First-principles data

When the CH3CH2CHC* ⟶ CH3CHCHC* + H* dissociation on the mixed Ru/Si-terminated (110) facet of RuSi (CsCl type) is calculated with rev-vdW-DF2 (remark: not checked against measurements), the ΔE_rxn (species adsorbed separately) is 0.29 eV.
We ran PBEsol ΔSCF on r²SCAN+rVV10 geometries on a C atom (bonded to H, C and S, and to W of the surface; one of 2 alike) of intact adsorbed thiophene on clean W(110) (coverage 0.88 per nm²) (remark: not checked against measurements; at best metastable, as a reacted form is lower) and found that its core-level C 1s binding-energy shift (relative to C bonded to H, C and S in gaseous thiophene, after adding the adsorbate-free surface's work function) is -1.65 eV.
When an F atom (in C4F4; bonded to C, and to Zr of the surface) of reacted hexafluorobutadiene (split into C4F4 (on O and Zr) and 2 × F (on Zr)) on clean m-ZrO2(-111) (coverage 0.75 per nm²) is calculated with r²SCAN ΔSCF on r²SCAN+rVV10 geometries (remark: its lab check passed, but had no case like this; other products may be lower), the F 1s BE (vs. E_vac of the adsorbate-free surface, one-point calibration to experiment) is 691.59 eV.
When the reactant complex of the gas-phase ligand exchange MoO2Br2 + AlI3 → MoO2BrI + AlBrI2 (singlet) is calculated with ωB97M-V//ωB97X-D3(BJ) (remark: not checked against measurements), the enthalpy relative to the separated reactants at 298 K is -74.3 kJ/mol.
We ran HSE06 on r²SCAN geometries on Cu interstitial in a-TeO2 (charge +2, Fermi level at mid-gap, mean over cells' lowest sites) (remark: not checked against measurements; a learned potential made the glass) and found that its E_sol (ref. free Cu atom) is -2.75 eV.
When the gas-phase reaction Zr(NMe2)3(StBu) → Zr(NMe2)3(SH) + Me2C=CH2 is calculated with ωB97M-V//PBE0-D3(BJ) (remark: not checked against measurements), the molar enthalpy of reaction, Δ_rH_m, at 298 K is 63.7 kJ/mol, the G(products) − G(reactants) at 298 K and 1 bar is 4 kJ/mol, the G(products) − G(reactants) at 500 K and 1 bar is -37 kJ/mol and the G(products) − G(reactants) at 700 K and 1 bar is -79 kJ/mol.
We ran B2GP-PLYP-D3(BJ)//ωB97X-D3(BJ) on gaseous TaClBr4 (name: tetrabromochlorotantalum) (remark: not checked against measurements) and found that its vertical IE is 10.12 eV, its adiabatic ionization energy (AIE) including structural rearrangement of the cation is 9.30 eV, its electron affinity at the fixed neutral geometry is 2.32 eV, its EA_adiab is 2.60 eV and its E(neutral) − E(anion) at the anion's equilibrium geometry is 2.76 eV.
When the Σ61 (954)[-111] symmetric tilt grain boundary in bcc Ta is calculated with r2SCAN meta-GGA (remark: not checked against measurements), the bulk work of separation W_sep for the same planes as the GB is 5.79 J/m².
When the Al_{C} defect in cubic diamond (C) (charge 0, spin 1/2, about C3v symmetry, nucleus: C with 4 C at 1.53 to 1.54 Å, 3.72 Å from the atom with the most spin, mean of 3 alike) is calculated with HSE06 hybrid DFT, the ¹³C hyperfine tensor eigenvalue with the smallest absolute value is 1.95 MHz, the intermediate-magnitude principal value of the ¹³C hyperfine tensor is 2.04 MHz, the largest-magnitude principal value of the ¹³C hyperfine tensor is 6.84 MHz and the core spin-polarisation contribution to the ¹³C Fermi contact term is -1.34 MHz.
When the reaction Al* + 3 F* + 3 H(Me2amd)(g) → Al vacancy + Al(Me2amd)3(g) + 3 HF(g) (Me2amd = N,N'-dimethylacetamidinate) at a top Al atom (originally bonded to 4 F and 2 O) on AlOF in the amorphous phase (in a rebuilt form of the surface, 1.39 nm² cell) is calculated with ωB97M-V//r²SCAN+rVV10 (remark: r2SCAN+rVV10 missed its lab check on which materials etch; one site of one small amorphous model), the overall reaction energy, normalized per atom removed is 6.34 eV.
When YAuSi (P63/mmc) (r2SCAN structure) is calculated with r²SCAN+SOC + Boltzmann transport with a constant mean free path (remark: the same calculation in r2SCAN missed its lab check; the mean Hall coefficient's sign depends on the scattering that is assumed), the initial slope dρ_H/dB of the ordinary Hall resistivity for B ∥ a at 295 K (negative if electron-like) is -5.17 ×10⁻¹⁰ m³/C, the R_H (ordinary, B → 0, B ∥ c, T = 295 K, negative if electron-like) is 3.79 ×10⁻¹⁰ m³/C and the ordinary Hall coefficient R_0 in the weak-field limit at 295 K, averaged over directions (negative for electron-like carriers) is -2.18 ×10⁻¹⁰ m³/C.
When *CHCHCHCHCH + *O → *CHCHCHCHC + *OH on Ir(111) is calculated with r²SCAN+rVV10//rev-vdW-DF2 (remark: the same calculation in rev-vdW-DF2 missed its lab check), the barrier height from the separately adsorbed reactants is 1.40 eV.
We ran optB88-vdW//rev-vdW-DF2 on *CH3CO → *CH3C + *O on the Al/Co-terminated CoAl(110) facet (remark: not checked against measurements) and found that its ΔE_rxn (species adsorbed separately) is -0.83 eV.
When the Ir(CO)2 + Br⁺ + 2e⁻ channel in the electron ionization of gas-phase IrBr(CO)2 is calculated with PBE0-D3(BJ)//ωB97X-D3(BJ) (remark: not checked against measurements; includes a large, rough spin-orbit shift), the 0 K thermochemical threshold energy is 15.23 eV.
We ran r²SCAN+rVV10 on XeF2 adsorbed on Si(100)-(2×1), with one H on each dimer atom (coverage 0.85 per nm², intact) (remark: at best metastable, as a reacted form is lower in r2SCAN+rVV10) and found that its smallest interatomic distance between non-bonded adsorbate Xe and surface H atoms is 3.24 Å and its largest Xe-F bond length change upon adsorption is 0.004 Å.
We ran r²SCAN + defect scattering theory on Cl on Al's site in Ni2Al3 (P-3m1) (the 1a Al site) (remark: not checked against measurements) and found that its direction-averaged residual resistivity per atomic percent in the dilute limit is 20.3 μΩ cm per at.%, its a-axis residual resistivity per atomic percent in the dilute limit is 14.6 μΩ cm per at.% and its c-axis residual resistivity per atomic percent in the dilute limit is 31.9 μΩ cm per at.%.
We ran PBEsol ΔSCF on r²SCAN+rVV10 geometries on a surface Hf atom (bonded to 6 O, and to Cl of the adsorbate; 3.1 Å below the adsorbate-free surface's top heavy atom) beside intact adsorbed SiCl4 on amorphous HfO2 with 6.7 OH groups/nm² (coverage 0.84 per nm²) (remark: its lab check passed, but had no case like this; one small patch, and a learned potential made the glass; at best metastable, as a reacted form is lower; less sure for a transition metal in a compound) and found that its ΔBE(Hf 4f7/2) vs. the substrate peak is 0.51 eV.
We ran harmonic transition-state theory on rev-vdW-DF2 on the reaction CuCl* → Cu* + Cl* on Al-terminated θ-CuAl2(001) precovered with 4.1 CH3 per nm² (1.46 nm² cell) (remark: this method missed its lab check on clean surfaces' barriers; the surface itself rearranges; an adsorbed state may be short-lived; it may split as it lands; no saddle, as the path falls straight to the products) and found that its log₁₀ of the forward rate constant k_f (s⁻¹) at 200 °C is 12.0, its log₁₀ of the forward rate constant k_f (s⁻¹) at 300 °C is 12.1 and its log₁₀ of the forward rate constant k_f (s⁻¹) at 400 °C is 12.1.
When c-C(CH3)CH2CH2CHCH/Pt(111) is calculated with RPBE//rev-vdW-DF2 (remark: the same calculation in rev-vdW-DF2 missed its lab check), the formation energy w.r.t. CH4(g) + H2(g) is 6.20 eV.
We ran harmonic transition-state theory on RPBE//rev-vdW-DF2 on RuH(PF2)(PF3)* → Ru(PF2)(PF3)* + H* on Ru(0001) and found that its log₁₀ of the forward rate constant k_f (s⁻¹) at 200 °C is 11.2, its log₁₀ of the forward rate constant k_f (s⁻¹) at 300 °C is 11.6, its log₁₀ of the forward rate constant k_f (s⁻¹) at 400 °C is 11.9 and its log10 of the reverse reaction rate per site in s⁻¹ at unit coverages and 300 °C is 11.9.
When an O atom (bonded to 2 In and 1 Zn; 2.96 Å from the defect) at an O vacancy (charge +2; the missing O was bonded to 1 In and 2 Ga; nearest metals Ga at 2.4 Å, Zn at 2.7 Å, Ga at 2.7 Å, In at 2.8 Å and Zn at 2.8 Å) in amorphous InGaZnO4 (cooled at 3 K/ps) is calculated with HSE06 on r²SCAN geometries (remark: such values missed their lab check; a learned potential made the glass), the ¹⁷O quadrupole coupling constant (C_Q) is 6.19 MHz.
When substitutional Mo on the Si site 0.6 Å below the Ni-terminated δ-Ni2Si(100) surface (axes b < a < c) is calculated with RPBE on rescaled rev-vdW-DF2 geometries (remark: the same calculation in rev-vdW-DF2 missed its lab check on pure metals; the clean slab may be magnetic), the substitution energy of Mo for Si relative to bulk Mo and bulk Si is 2.50 eV.
We ran LAK on r²SCAN geometries on an In atom (bonded to 6 O at 2.10 to 2.53 Å) in amorphous 4:1:1 indium-gallium-zinc oxide (defect-free, quenched sample 4) (remark: such values missed their lab check, which had only other elements; a learned potential made the glass) and found that its C_Q (e²qQ/h) of ¹¹⁵In is -107 MHz.
When the V_{C}-V_{C} complex in 4H-SiC (on the hexagonal site of C and the quasi-cubic site of C, net spin 1 μB at charge +3 and 0 μB at charge +2) is calculated with r2SCAN meta-GGA (remark: the pair isn't bound at some charges; other motions may carry the capture; one vibration describes it poorly; such barriers missed their lab check, and real ones can be far lower), the activation barrier for capture of an electron at charge +3, Marcus model is 1.54 eV.